Computed values

At the r2SCAN+rVV10 level, the reaction O-[C3H9Si]* + InCp → O-In* + [C3H9Si]C5H5 (InCp = (cyclopentadienyl)indium) at a full inhibitor layer of (dimethylamino)trimethylsilane (bound by SiMe3(NMe2) + H* → SiC3H9* + C2H7N; 2.5 per nm²), less one molecule per cell, on amorphous HfO2 with 6.7 OH per nm² (1.19 nm² cell) (remark: one patch of a glass that a learned potential made) shows a transition-state Bader charge of the reacting O atom of -1.40 e, a transition-state Bader charge of the reacting Si atom of 2.92 e, a transition-state Bader charge of the reacting In atom of 0.76 e and a transition-state Bader charge of the reacting C atom of -0.48 e.